9M-barium iridate, In(Ir) defect (site 3 of 4), 1/6 substitution by DFT-r2SCAN => unit-cell edge length a 10.08 angstrom, unit cell dimension b 5.816 angstrom, unit-cell parameter c 15.21 angstrom, mean distance between the dopant and its 6 nearest neighbours 2.155 angstrom, change in average atomic volume 2.318 %
BaIr in R-3m by DFT-r2SCAN => net spin moment 0.1 μ_B/atom
BaZrN2 in I-42d, No. 122, C(N) defect, 25% C-doped by vdW-DF-C09 => cell spin magnetic moment 0.982 Bohr magnetons, maximum atom-resolved spin moment 0.506 Bohr magnetons
Y3Au2Ge4 in C2/m, No. 12 by DFT-r2SCAN => calculated Eg 0.0 eV
HgGa2Se2 in C2/m, No. 12 by DFT (LDA) (remark: doubtful: it includes the strain energy of another functional's geometry) => ΔEf -0.4 eV/atom
Zn7S5Se2 in Imm2, No. 44, neutral V(S) defect (site 3 of 3), periodic cell with 28 atoms by DFT-HSE06 => average nearest-neighbor outward relaxation at the defect site -0.181 angstrom, largest host-atom relaxation distance 0.582 angstrom
Mg14YSn in P-6m2, neutral Mg vacancy (next to 10 Mg and 2 Y), 32-atom cell, from the pure elements by AM05 (remark: doubtful: it includes the strain energy of another functional's geometry) => E_form 1.3 eV
B-tantala(001) surface in C2/c, No. 15, film thickness 10.7 Å by DFT-PBEsol => ionisation energy 7.9 eV
Ti4CdAg in Pmmn, No. 59 by DFT-PBEsol => D(E) averaged from about 0.4 eV below to about 0.4 eV above EF 0.843 states/eV per atom
CaY4Pt5(101) surface in P4/mmm, No. 123, film thickness 6.8 Å by DFT-PBEsol => work function φ 3.7 eV
Cd4SSe3(010) surface in C2/m, No. 12, film thickness 3.9 Å by DFT (LDA) (remark: doubtful: it includes the strain energy of another functional's geometry) => surface energy γ 0.6 J/m²
YScAu2Ga2 in P-3m1, No. 164 by SevenNet-0 (machine-learned potential) => incompressibility 85 GPa